Na2GeMoN4 in I-4 (+1.6% [001] uniaxial strain, lateral dimensions fixed) was studied in r2SCAN meta-GGA, where its strain energy per atom equals 1.147 meV per atom and its longitudinal stress in uniaxial tension (+) or compression (−) equals 1.624 GPa.

In2AlGaSe4 in P1 ((001) plane strained biaxially by +1.6%) was studied in DFT (PBEsol), where its strain energy per atom equals 2.595 meV per atom and its mean in-plane stress (negative in compression) equals 0.966 GPa.

InS in Pnnm ((100) plane strained biaxially by -1.2%) was studied in DFT (PBEsol) (remark: doubtful: it relaxed to a cell whose proportions differ from the given one's by over 8%), where its strain energy per atom equals 1.280 meV per atom and its mean in-plane stress (negative in compression) equals -0.734 GPa.

Within PET-OMat-S (machine-learned potential), Sc2TeSe3 in P1 (-1.5% biaxial strain in the (010) plane) is found to have a strain energy per atom of 2.256 meV per atom and a mean in-plane stress (negative in compression) of -0.931 GPa.

Within optB88-vdW, AgCuAl2Te4 in I-4 ((100) plane strained biaxially by +3%) is found to have a strain energy per atom of 8.634 meV per atom and a mean in-plane stress (negative in compression) of 1.511 GPa.

Zr3SeS5 in R3 ((0001) plane strained biaxially by +1%) was studied in DFT-LDA, where its strain energy per atom equals 2.224 meV per atom and its mean in-plane stress (negative in compression) equals 1.633 GPa.

Within DFT (PBEsol), Cs2RbRhF6 in R-3 (+1.5% shear strain between [11-20] and [0001]) is found to have a strain energy per atom of 0.283 meV per atom and a σ_shear of 0.329 GPa.

Pb4CdSTe4 in R-3m ((0001) plane strained biaxially by -1.6%) was studied in DFT (PBEsol), where its strain energy per atom equals 3.287 meV per atom and its mean in-plane stress (negative in compression) equals -1.100 GPa.